{"formula": "a-SiO₂ with an OH site density of 4.1 sites/nm²", "case": "MoCl5 adsorbed on a full inhibitor layer of bis(dimethylamino)dimethylsilane (bound by SiMe2(NMe2)2 + H* → SiC4H12N* + C2H7N; 2.1 per nm²), less one molecule per cell,, lateral cell area: 1.45 nm²", "xc": "transition-state theory on rev-vdW-DF2//r2SCAN+rVV10", "remark": "not checked against measurements; a better pose may have been missed; one patch of a glass that a learned potential made; the reference layer relaxed to a lower form; the slab has a lower form; with estimated vibrations", "Arrhenius activation energy E_a,des for desorption of the intact molecule, T = 400 °C [eV]": 0.64, "log10 of the first-order rate constant for molecular desorption in s⁻¹ at 250 °C": 11.3, "log10 of the first-order rate constant for molecular desorption in s⁻¹ at 400 °C": 12.8}